Computed values

| Crystal | Case | Method | Remark | Result |
|---|---|---|---|---|
| OH-terminated α-cristobalite SiO2(101), 4.9 single SiOH/nm² | reaction O-Mn(EtCp)* + HCOOH → O-Mn(O2CH)* + EtCpH (co-reactant's ligand exchange; following O-H* + Mn(EtCp)2 → O-Mn(EtCp)* + EtCpH; the grafted Mn is bonded to one O and one OH of the surface), lateral cell area of 1.63 nm² | HSE06-D3(BJ)//r2SCAN+rVV10 | r2SCAN+rVV10 missed its lab check on barriers | activation barrier (from the adsorbed state) 0.48 eV; transition-state energy (relative to the separated reactants) -0.48 eV; reverse barrier (from the adsorbed products) 0.76 eV; overall barrier (largest rise from any state to a later one, desorption included) 0.88 eV |
| otherwise clean Si(001)-2×1 | reaction SiHCl2* → SiHCl* + Cl* (decomposition of an adsorbed fragment; the group's Cl moves to a surface Si atom that is bonded to its site, and its Si atom bonds to a surface Si atom that is bonded to its site) at neighbouring atoms of two dimers in one row (Si-SiHCl2 and Si-H), 2.36 nm² cell | rev-vdW-DF2//r2SCAN+rVV10 | r2SCAN+rVV10 missed its lab check on barriers; the reference surface isn't in its lowest form; the reference surface relaxed to a lower form | activation barrier 0.77 eV; reverse barrier 0.70 eV |